Calculated properties

harmonic transition-state theory on RPBE//rev-vdW-DF2 run on the reaction Si2H6* → 2 SiH3* on Mo(110) precovered with 4.5 N(CH3)2 per nm², 1.12 nm² cell (remark: the layer rearranges into a higher form than its reference, and a lower one may exist; only an estimate, as no saddle converged) finished: log10 of the reverse rate constant in s⁻¹ at 300 °C, per site at unit coverages = -17.2
harmonic transition-state theory on rev-vdW-DF2 run on iodine loss from adsorbed SiIN(CH3)2 (SiIN(CH3)2* → SiN(CH3)2* + I*) on the Si/Ti-terminated C54-TiSi2(131) slab with bulk axes a < b < c (remark: this method missed its lab check on barriers; the barrier may be far too high, as the path may not begin at the reactant's lowest pose; the path may not begin at the reactant's pose; the saddle is mainly another motion than the bond's breaking) finished: log10 of the reverse rate constant in s⁻¹ at 300 °C, per site at unit coverages = -1.8
harmonic transition-state theory on RPBE//rev-vdW-DF2 run on the reaction Co(tmeda)Cl2* + AlI3* → Co(tmeda)Cl* + AlClI3* on Al/Co-terminated CoAl(110), tmeda: tetramethylethylenediamine (remark: only an estimate, as no saddle converged; further bonds break past the saddle) finished: log10 of the reverse rate constant in s⁻¹ at 300 °C, per site at unit coverages = 9.5
harmonic transition-state theory on r²SCAN+rVV10//rev-vdW-DF2 run on reaction Ir(cyclo[CH2CHCHCHCHCH])(MeCp)* → Ir(MeCp)* + cyclo[CH2CHCHCHCHCH]* on Ir(211) (remark: the same calculation in rev-vdW-DF2 missed its lab check on barriers; an earlier saddle may be higher) finished: log10 of the reverse rate constant in s⁻¹ at 300 °C, per site at unit coverages = 5.9
harmonic transition-state theory on RPBE//rev-vdW-DF2 run on Nb–I bond scission of NbI* to Nb* + I* over the Si termination of NbSi2(10-12) (remark: the surface itself rearranges) finished: log10 of the reverse rate constant in s⁻¹ at 300 °C, per site at unit coverages = 11.7
harmonic transition-state theory on optB88-vdW//rev-vdW-DF2 run on elementary step cyclo[C(CH2CH3)(O)CHCHCHCH]* + O* -> cyclo[C(CH2CH3)(O)CHCCHCH]* + OH* on the Rh(211) surface (remark: the same calculation in rev-vdW-DF2 missed its lab check on barriers) finished: log10 of the reverse rate constant in s⁻¹ at 300 °C, per site at unit coverages = 6.4
harmonic transition-state theory on RPBE//rev-vdW-DF2 run on formation of TiF3* and CH3CH(CH2)CH3* from Ti(CH3CH(CH2)CH3)F3* on the Al-terminated (110) facet of γ-phase TiAl (remark: may include the slab's own magnetism) finished: log10 of the reverse rate constant in s⁻¹ at 300 °C, per site at unit coverages = 7.8
harmonic transition-state theory on rev-vdW-DF2 run on reaction of adsorbed N,N'-dimethylacetamidinate with adsorbed H2O2 to give adsorbed N,N'-dimethylacetamidine and adsorbed OOH on Cu(111), HMe-amd: N,N'-dimethylacetamidine, Me-amd: N,N'-dimethylacetamidinate (remark: this method missed its lab check on barriers) finished: log10 of the reverse rate constant in s⁻¹ at 300 °C, per site at unit coverages = 11.9
harmonic transition-state theory on optB88-vdW//rev-vdW-DF2 run on the reaction Al(C2H5)3* → Al(C2H5)2* + C2H5* on Al/Ir-terminated IrAl(110) (remark: the same calculation in rev-vdW-DF2 missed its lab check on barriers; it probably has a faster way to split; no saddle, as the path falls straight to the products) finished: log10 of the reverse rate constant in s⁻¹ at 300 °C, per site at unit coverages = 9.7, log₁₀ of the surface reaction probability per collision from the gas phase at 300 °C = 0.0
harmonic transition-state theory on RPBE//rev-vdW-DF2 run on decomposition of chemisorbed or physisorbed CO2 to surface-bound CO and O on Co/Si-terminated CoSi2(110) finished: log10 of the reverse rate constant in s⁻¹ at 300 °C, per site at unit coverages = -5.1, log₁₀ of the surface reaction probability per collision from the gas phase at 300 °C = -6.2
harmonic transition-state theory on rev-vdW-DF2 run on the reaction Ru(PhEt)(chd)* → Ru(PhEt)* + chd* on Ru(10-15), PhEt: ethylbenzene, chd: 1,3-cyclohexadiene (remark: this method missed its lab check on barriers) finished: log10 of the reverse rate constant in s⁻¹ at 300 °C, per site at unit coverages = 1.2, log₁₀ of the surface reaction probability per collision from the gas phase at 300 °C = 0.0
harmonic transition-state theory on RPBE//rev-vdW-DF2 run on reaction Ti(C2H5)CpCl2* → Ti(C2H4)CpCl2* + H* on Al-terminated Al3Ti(110) (remark: the barrier may be too low, as DFT didn't follow the whole path; the barrier may be far too high, as the path may not begin at the reactant's lowest pose) finished: log10 of the reverse rate constant in s⁻¹ at 300 °C, per site at unit coverages = 11.0
harmonic transition-state theory on RPBE//rev-vdW-DF2 run on the reaction SiH3OCH(CH2N(CH3)2)(CH3)* → SiH2OCH(CH2N(CH3)2)(CH3)* + H* on Si-terminated NiSi2(111) (remark: it probably has a faster way to split) finished: log10 of the reverse rate constant in s⁻¹ at 300 °C, per site at unit coverages = -0.9, log₁₀ of the surface reaction probability per collision from the gas phase at 300 °C = -18.2
harmonic transition-state theory on RPBE//rev-vdW-DF2 run on the reaction Al(C2H5)3* + RuCl2(CO)3* → Al(C2H5)3Cl* + RuCl(CO)3* on Al-terminated RuAl(100) (remark: a pose with a barely broken bond is lower; only an estimate, as no saddle converged) finished: log10 of the reverse rate constant in s⁻¹ at 300 °C, per site at unit coverages = 2.3
harmonic transition-state theory on rev-vdW-DF2 run on surface decomposition of SiHCl* to SiH* + Cl* on the Si termination of tetragonal-phase WSi2(112) (remark: this method missed its lab check on barriers; a lower minimum than the products' lies just after the saddle) finished: log10 of the reverse rate constant in s⁻¹ at 300 °C, per site at unit coverages = 7.6
harmonic transition-state theory on rev-vdW-DF2 run on surface reaction SiCl2I2(a) → SiClI2(a) + Cl(a) on the Si termination of TiSi(210) (unit cell axes b < c < a) (remark: this method missed its lab check on barriers; it probably has a faster way to split; no saddle was found on the path) finished: log10 of the reverse rate constant in s⁻¹ at 300 °C, per site at unit coverages = 4.3, log₁₀ of the surface reaction probability per collision from the gas phase at 300 °C = 0.0
harmonic transition-state theory on rev-vdW-DF2 run on reaction Ni(acac)2* + H* → Ni(acac)* + Hacac* on Ni/Si-terminated NiSi(111), Hacac: acetylacetone (enol), acac: acetylacetonate (remark: this method missed its lab check on barriers; only an estimate, as no saddle converged) finished: log10 of the reverse rate constant in s⁻¹ at 300 °C, per site at unit coverages = -6.1
harmonic transition-state theory on rev-vdW-DF2 run on conversion of molecularly adsorbed O2 to 2 surface-bound O atoms on Si-terminated MoSi2(112) (tetragonal phase, preadsorbed O areal density 7.3 nm⁻²), 1.24 nm² cell (remark: this method missed its lab check on clean surfaces' barriers; the surface itself rearranges; the layer rearranges into a lower form than its reference; the layer has a lower arrangement that the search missed; counts from the reactant's rearranged layer; the top may be too high, as its layer is in a higher form than the reactant's; may include a further rebuilding of the surface) finished: log10 of the reverse rate constant in s⁻¹ at 300 °C, per site at unit coverages = -40.9
harmonic transition-state theory on optB88-vdW//rev-vdW-DF2 run on reaction 2 NH2* → NH3* + NH* on N/Ti-terminated TiN(100) (remark: the same calculation in rev-vdW-DF2 missed its lab check on barriers; a lower minimum than the products' lies just after the saddle) finished: log10 of the reverse rate constant in s⁻¹ at 300 °C, per site at unit coverages = 13.1
harmonic transition-state theory on optB88-vdW//rev-vdW-DF2 run on reaction Mo((CH3)3CNH)(NH)* → Mo((CH3)3CN)(NH)* + H* on Mo/N-terminated β-Mo2N(001) (remark: the same calculation in rev-vdW-DF2 missed its lab check on barriers; the program warned about an electronic state; the barrier may be too low, as DFT didn't follow the whole path) finished: log10 of the reverse rate constant in s⁻¹ at 300 °C, per site at unit coverages = 2.0
harmonic transition-state theory on optB88-vdW//rev-vdW-DF2 run on the reaction SiH2OCH3* → CH3O* + SiH2* on Si-terminated TaSi2(10-12) (remark: the same calculation in rev-vdW-DF2 missed its lab check on barriers) finished: log10 of the reverse rate constant in s⁻¹ at 300 °C, per site at unit coverages = 9.5
harmonic transition-state theory on r²SCAN+rVV10//rev-vdW-DF2 run on reaction H2* + Cl* → HCl* + H* on Al-terminated θ-CuAl2(001) precovered with 9.6 Cl per nm², 1.46 nm² cell (remark: the same calculation in rev-vdW-DF2 missed its lab check on clean surfaces' barriers; the surface itself rearranges; the layer has a lower arrangement that the search missed; the barrier may be too high, as the path starts above the reactants' lowest state; may include a further rebuilding of the surface) finished: log10 of the reverse rate constant in s⁻¹ at 300 °C, per site at unit coverages = 4.9
harmonic transition-state theory on rev-vdW-DF2 run on reaction CH3C* → CH3* + C* on Si-terminated HfSi(210) (axes b < c < a) (remark: this method missed its lab check on barriers; the surface itself rearranges) finished: log10 of the reverse rate constant in s⁻¹ at 300 °C, per site at unit coverages = 6.1
harmonic transition-state theory on optB88-vdW//rev-vdW-DF2 run on the reaction SiH3N(C(CH3)(NCH3))(CH3)* → Me-amd* + SiH3* on Sc/Si-terminated ScSi(010) (axes c < a < b), Me-amd: N,N'-dimethylacetamidinate (remark: the same calculation in rev-vdW-DF2 missed its lab check on barriers; the program warned about an electronic state; it probably has a faster way to split) finished: log10 of the reverse rate constant in s⁻¹ at 300 °C, per site at unit coverages = 1.7
harmonic transition-state theory on optB88-vdW//rev-vdW-DF2 run on reaction star-C4* → CCC* + C* on Ni-terminated δ-Ni2Si(100) (axes b < a < c), star-C4: three bare carbon atoms around a fourth (remark: the same calculation in rev-vdW-DF2 missed its lab check on barriers) finished: log10 of the reverse rate constant in s⁻¹ at 300 °C, per site at unit coverages = 5.0
harmonic transition-state theory on r²SCAN+rVV10//rev-vdW-DF2 run on decomposition of chemisorbed or physisorbed HCN to surface-bound CN and H on Al/Sc-terminated Al3Sc(111) (remark: the same calculation in rev-vdW-DF2 missed its lab check on barriers; the surface itself rearranges) finished: log10 of the reverse rate constant in s⁻¹ at 300 °C, per site at unit coverages = 2.3